Computed values

Calculations on Mg4MnSTe4 in I-4 with PET-OMat-S+D3(BJ) (machine-learned potential) yield a Voigt–Reuss–Hill shear modulus of 10.00 GPa, a Young's modulus (Voigt–Reuss–Hill average) of 27.87 GPa, a stiffness matrix element C11 of 53.93 GPa, a stiffness matrix element C12 of 37.52 GPa, a stiffness matrix element C13 of 40.21 GPa and a stiffness matrix element C33 of 50.34 GPa.
With r²SCAN, we obtain for the (100) surface of Ti$_{3}$Co intermetallic in Imm2, no. 44 (slab thickness = 4.3 Å) (remark: doubtful) a workfunction of 3.5 eV.
With HSE03, we obtain for Pb$_{2}$SSe(100) surface in P4/nmm, no. 129 (slab thickness = 13.0 Å) an electron affinity of 3.4 eV.
Calculations on a 2D sheet of indium gallium selenide In$_{7}$GaSe$_{8}$ in R3m, no. 160 (2-layer stack) with rev-vdW-DF2 (remark: doubtful) yield an electron affinity of 4.9 eV.
Calculations on Cs$_{2}$TiBr$_{5}$I(100) surface in I4mm, no. 107 (slab thickness = 3.8 Å) with PBEsol yield a surface energy γ of 0.1 J/m^2.
With HSEsol, we obtain for the (100) surface of calcium titanium fluoride CaTiF$_{6}$ in C2/m, no. 12 (slab thickness = 8.2 Å) a calculated minimum direct band gap of 7.041 eV.
Calculations on a neutral Ge-on-Zr antisite defect (site 1 of 2) in La$_{2}$Zr$_{2}$GeO$_{9}$ in C2/m, no. 12 (28 atoms per supercell) with r²SCAN yield a calculated largest energy gap near the Fermi level of 3.974 eV and a calculated gap between the highest occupied and lowest unoccupied levels of 3.974 eV.
Calculations on the (110) surface of Ba$_{2}$CuZn intermetallic in Amm2, no. 38 (slab thickness = 9.8 Å) with HSE12 (remark: doubtful: it includes the strain energy of another functional's geometry) yield a surface energy γ of 0.4 J/m^2.
Calculations on the (101) surface of Ca$_{3}$Ag$_{2}$Zn intermetallic in P4/mmm, no. 123 (slab thickness = 3.4 Å) with PBEsol yield a workfunction of 3.0 eV.
Calculations on a neutral Se vacancy defect (6-fold site) in lanthanum selenide La$_{2}$Se$_{3}$ in P2$_{1}$/m, no. 11 (30-atom supercell, Se-rich conditions) with r2SCAN+D3(BJ) (remark: doubtful: a label or description may not fit the structure that was computed) yield a defect formation energy of 3.4 eV.
With LDA, we obtain for Na at the Li position in lithium chloride LiCl$_{2}$ in P-1, no. 2 (1 of 8 replaced) a calculated largest energy gap near the Fermi level of 2.420 eV and a calculated gap between the highest occupied and lowest unoccupied levels of 2.420 eV.
With PBEsol+D3(BJ), we obtain for a neutral Te vacancy defect (site 1 of 3) in Zn$_{4}$STe$_{3}$ in P1, no. 1 (32-atom cell, μ$_{i}$ = μ$_{i}$(pure element)) (remark: doubtful: it includes the strain energy of another functional's geometry) a defect formation energy of 3.3 eV.
With r2SCAN+rVV10, we obtain for a neutral N vacancy (site 8 of 8) in In2GaAl5N8 in Cm (32-atom cell) (remark: doubtful: the moment doesn't fit the electron count, so bands are partly filled on this k-mesh) a calculated largest energy gap near the Fermi level of 1.741 eV and a calculated gap between the highest occupied and lowest unoccupied levels of 0.000 eV.
Calculations on a neutral Mo vacancy defect (site 3 of 3) in Nb$_{6}$Mo$_{5}$Al intermetallic in C2/m, no. 12 (24-atom cell, μ$_{i}$ = μ$_{i}$(pure element)) with PET-MAD-S 1.6 (machine-learned potential) yield a defect formation energy of 2.5 eV.
Calculations on Pt$_{3}$Se$_{4}$Te$_{2}$ in R3, no. 146 with rev-vdW-DF2 yield a D(E) averaged from about 0.4 eV below to about 0.4 eV above E$_{F}$ of 0.363 states/eV per atom.
Calculations on Sr$_{2}$AlGeAs(010) surface in P2$_{1}$/m, no. 11 (slab thickness = 12.8 Å) with r²SCAN yield a calculated electronic band gap of 0.5 eV.